Simulation summary

When an O atom (bonded to 1 In, 1 Ga and 1 Zn; 2.76 Å from the defect) at an O vacancy holding one H (charge +1; as H on metal; the missing O was bonded to 1 In, 1 Ga and 2 Zn; nearest metals Zn at 1.9 Å, Zn at 2.0 Å, Ga at 2.4 Å, In at 2.4 Å and Zn at 2.9 Å) in amorphous In-Ga-Zn oxide (In:Ga:Zn = 1:3:6) is calculated with HSE06 on r²SCAN geometries (remark: such values missed their lab check; a learned potential made the glass), the ¹⁷O quadrupole coupling constant (C_Q) is 5.74 MHz.

We ran PBEsol ΔSCF on r²SCAN+rVV10 geometries on a C atom (in C12H14Hf; bonded to H, 2 C and Hf; one of 8 alike) of the adsorbed product of the step O-Hf(MeCp)2(OMe)* + H → O-Hf(MeCp)2* + MeOH (earlier: Hf(MeCp)2Me(OMe) binds at O-H and loses Me as CH4) on α-cristobalite SiO2 (101) with silanol number αOH = 4.9 nm⁻² (single silanols) (surface coverage 0.61 nm⁻²) (remark: not checked against measurements; the product may have lower forms) and found that its core-level C 1s binding-energy shift (relative to C bonded to H, 2 C and Hf in gaseous Hf(MeCp)2Me(OMe), a mean over 4 such atoms) is -0.18 eV.